[DD-RSH-CAM] cubic ordered In0.25Al0.75As (P-43m), Hf_{In} defect, an ordered alloy (remark: this method missed its lab check on levels): zero phonon line (hole capture at charge 0) = 1.73 eV, relaxation energy (hole capture at charge 0) = 0.10 eV, emission peak if radiative (hole capture at charge 0) = 1.63 eV, emission width at 300 K (hole capture at charge 0) = 0.17 eV
[HSE06] zinc-blende ZnS, Ta_{i} defect (remark: a lower state may be missing; this method missed its lab check on levels): zero phonon line (hole capture at charge +1) = 2.35 eV, relaxation energy (hole capture at charge +1) = 0.59 eV, mean phonon energy (hole capture at charge +1) = 26 meV, lower bound on the Huang Rhys factor (hole capture at charge +1) = 23.0, classical barrier to nonradiative capture (hole capture at charge +1) = 1.30 eV, emission peak if radiative (hole capture at charge +1) = 1.76 eV